Calculated properties

Crystal	Space group	System	Method	Remark	Result
FeCo<sub>3</sub>	P4/mmm	point defect Ni<sub>Co</sub> (next to 12 Co), 1 in 24	DFT (r2SCAN)	-	lattice constant a 2.468 Å; c lattice constant 7.279 Å; doped-site bond distance d<sub>avg</sub>, averaged over the 12 nearest neighbours 2.457 Å; ΔV/V (per-atom volumes) -0.027 %
LuAg	Pm-3m	point defect Ga<sub>Ag</sub>, 1 in 16	DFT (PBE)	-	lattice constant a 3.558 Å; doped-site bond distance d<sub>avg</sub>, averaged over the 8 nearest neighbours 3.069 Å; ΔV/V (per-atom volumes) -0.123 %
In<sub>2</sub>GaAlP<sub>4</sub>	P3m1	point defect Si<sub>Al</sub>, 1 in 4	DFT (PBE)	-	lattice constant a 4.052 Å; c lattice constant 13.24 Å; doped-site bond distance d<sub>avg</sub>, averaged over the 4 nearest neighbours 2.370 Å; ΔV/V (per-atom volumes) -0.261 %
H<sub>3</sub>OCl	-	point defect S<sub>O</sub> in a sheet, 1 in 4	DFT (PBE)	doubtful	lattice constant a 4.839 Å; b lattice parameter 5.523 Å; distance between the outermost atomic planes 3.409 Å; per-atom area change ΔA/A<sub>0</sub> -10.33 %
Mg<sub>3</sub>H<sub>4</sub>O<sub>5</sub>	P-3m1	-	r2SCAN+D3(BJ)	-	lattice constant a 3.062 Å; c lattice constant 11.83 Å
RuS2	Pnnm	Co substituting for Ru, 1 in 8	DFT (r2SCAN)	-	lattice constant a 4.567 Å; b lattice parameter 5.619 Å; c lattice constant 3.573 Å; doped-site bond distance d<sub>avg</sub>, averaged over the 6 nearest neighbours 2.333 Å; ΔV/V (per-atom volumes) -0.610 %
Si<sub>5</sub>C<sub>2</sub>Ge<sub>3</sub>	C2	point defect Sn<sub>Ge</sub> (site 1 of 2), 1 in 9	DFT (PBE)	-	lattice constant a 11.45 Å; b lattice parameter 5.191 Å; c lattice constant 8.102 Å; doped-site bond distance d<sub>avg</sub>, averaged over the 2 nearest neighbours 2.226 Å; ΔV/V (per-atom volumes) 1.720 %
Ni<sub>2</sub>AsI	-	(11-20) film, about 8 Å thick (on the ordered crystal's own axes)	DFT (PBE)	-	lattice constant a 6.038 Å; b lattice parameter 6.466 Å; average nearest-neighbor distance 2.406 Å; distance between the outermost atomic planes 6.306 Å
CaCdF<sub>4</sub>	P4/mmm	-	DFT (PBE)	-	lattice constant a 3.894 Å; c lattice constant 5.505 Å
Re<sub>2</sub>MoO<sub>9</sub>	Cmmm	point defect P<sub>O</sub> (site 4 of 4), 1 in 18	DFT (PBEsol)	-	lattice constant a 7.328 Å; b lattice parameter 12.84 Å; c lattice constant 3.954 Å; doped-site bond distance d<sub>avg</sub>, averaged over the 2 nearest neighbours 2.141 Å; ΔV/V (per-atom volumes) 5.020 %
Cd<sub>2</sub>HgS<sub>3</sub>	P3m1	point defect Zn<sub>Hg</sub> (site 2 of 2), 1 in 6	DFT (PBEsol)	-	lattice constant a 4.119 Å; c lattice constant 20.14 Å; doped-site bond distance d<sub>avg</sub>, averaged over the 4 nearest neighbours 2.350 Å; ΔV/V (per-atom volumes) -1.567 %
GaAlAsBi	R3m	point defect Pb<sub>Ga</sub>, 1 in 7	DFT (PBEsol)	-	lattice constant a 4.263 Å; c lattice constant 21.19 Å; doped-site bond distance d<sub>avg</sub>, averaged over the 4 nearest neighbours 2.883 Å; ΔV/V (per-atom volumes) 2.526 %